clean (111) surface of aluminum, band of the symmetric C-H stretch of CH2 bonded to C and Ru (2 modes per cell) at the reacting site after the step Ru(dmbd)(CO)3 → Ru(dmbd)(CO)2* + CO* (dmbd = 2,3-dimethylbutadiene), 1.1 nm² surface cell by r2SCAN+rVV10 (remark: such values missed their lab check in r2SCAN+rVV10; the product may have lower forms) => intensity-weighted mean harmonic frequency 3105 cm^-1, anharmonic vibrational frequency in the Morse approximation 2977 cm^-1, harmonic wavenumber ν̃ of the deuterated analogue (D instead of H) 2257 cm^-1
OH-terminated amorphous InGaZnO4 (6.9 OH nm⁻²), band of the O-H stretch of OH bonded to two Zn (one mode per cell) at the reacting site before the step O-H* + WF6 → O-WF5* + HF, 1.2 nm² surface cell by DFT-PBEsol (remark: such values missed their lab check in r2SCAN+rVV10; one small patch, and a learned potential made the glass) => harmonic frequency ω 3642 cm^-1
otherwise H-terminated Si(110), band of the Si-H stretch of SiH3 bonded to Ge (one mode per cell) at the reacting site after the step Si2H6(g) → SiH3* + SiH3* (at two bonded surface atoms (bare Si and bare Ge)), 1.3 nm² surface cell by r2SCAN+rVV10 (remark: the product may have lower forms) => harmonic frequency ω 2248 cm^-1, anharmonic vibrational frequency in the Morse approximation 2171 cm^-1, harmonic wavenumber ν̃ of the deuterated analogue (D instead of H) 1621 cm^-1
β-Si3N4(0001) with 6.0 NH2 and 6.0 NH per nm², band of the antisymmetric N-H stretch of weakly hydrogen-bonded NH2 bonded to Hf and Si (the lower in wavenumber of 2 such; one mode per cell) at the reacting site before the step N-HfCl(NH2)2* + NH3 → N-Hf(NH2)3* + HCl (earlier: HfCl4 binds at N-H and loses Cl as HCl, then NH3 replaces the grafted group's Cl with NH2, releasing HCl (twice)), 1.5 nm² cell by rev-vdW-DF2 (remark: such values missed their lab check in r2SCAN+rVV10) => harmonic frequency ω 3411 cm^-1
OH-terminated α-cristobalite SiO2(101) with 4.9 single Si-OH groups per nm², band of the bend of OH bonded to Si (the highest in wavenumber of 3 such; one mode per cell) at the reacting site before the step Hf-O-H* + TiCl4 → Hf-O-TiCl3* + HCl (earlier: HfCl4 binds at O-H and loses Cl as HCl, then H2O replaces the grafted group's Cl with OH, releasing HCl (three times)), 1.6 nm² surface cell by DFT-PBEsol (remark: such values missed their lab check in r2SCAN+rVV10) => harmonic frequency ω 1108 cm^-1
bare Ru(0001), band of the umbrella of CH3 bonded to N (mixed with the antisymmetric deformation of CH3 bonded to N; 10 modes per cell) at the reacting site after the step Ta(NMe2)5 → Ta(NMe2)4* + NMe2*, 1.0 nm² cell by rev-vdW-DF2 (remark: such values missed their lab check in r2SCAN+rVV10; the product may have lower forms) => intensity-weighted mean harmonic frequency 1401 cm^-1
clean (111) surface of iridium, band of the antisymmetric C-H stretch of CH2 bonded to C and Ir (one mode per cell) at the reacting site after the step Ru(EtCp)2 → C14H17Ru* + H* (Ru(EtCp)2 dissociates at a C-H bond of an ethyl's CH3), 1.0 nm² surface cell by DFT-PBEsol (remark: such values missed their lab check in r2SCAN+rVV10; the product may have lower forms) => harmonic frequency ω 2964 cm^-1
OH/H-terminated Ge(100)-(2×1) (one of each per dimer, all OH on the same side of the dimer row), band of the C-C stretch of CH3 bonded to C (mixed with the N-C stretch of CH3 bonded to N; N-C stretch of CH2 bonded to C and N; the 2nd highest in wavenumber of 3 such; one mode per cell) at the reacting site after the step O-H* + Hf(NEtMe)4 → O-Hf(NEtMe)3* + HNEtMe, 1.3 nm² surface cell by DFT-PBEsol (remark: the product may have lower forms) => harmonic frequency ω 991 cm^-1
wurtzite GaN, phosphorus-nitrogen pair (P_N–N_i), charge 0, Cs symmetry, local vibrational mode: the 2nd highest of 4 by HSE06 at r2SCAN's lattice => harmonic frequency ω 800 cm^-1
3C-CSi, boron-boron pair (B_Si–B_Si), 3C polytype, charge 0, Cs symmetry, local vibrational mode: the 3rd highest of 4, mostly of atoms other than the defect's B and B, in a phonon gap by DFT-r2SCAN (remark: its lab check passed, but had no case like this) => harmonic frequency ω 686 cm^-1, vibrational frequency in the harmonic approximation with boron-10 substituted for both of the defect's boron-11 atoms 688 cm^-1
cubic O3Y2, hafnium-silicon pair (Hf_Y–Si_Y), charge -1, C1 symmetry, local vibrational mode: the 2nd highest of 2 found about its light atoms, mainly a stretch of O-Si by DFT-r2SCAN (remark: its lab check passed, but had no case like this) => harmonic frequency ω 709 cm^-1, harmonic vibrational frequency with silicon-30 substituted for the defect's silicon-28 atom 703 cm^-1, harmonic vibrational frequency with ¹⁸O substituted for ¹⁶O at an O site 1.72 Å from the defect Si atom 685 cm^-1
clean (111) surface of copper, band of the C-H stretch of CH bonded to two C and Cu (4 modes per cell) at the reacting site after the step RuCp2 → Ru(C5H5)* + C5H5*, 0.9 nm² surface cell by DFT-PBEsol (remark: such values missed their lab check in r2SCAN+rVV10; the product may have lower forms) => intensity-weighted mean harmonic frequency 3104 cm^-1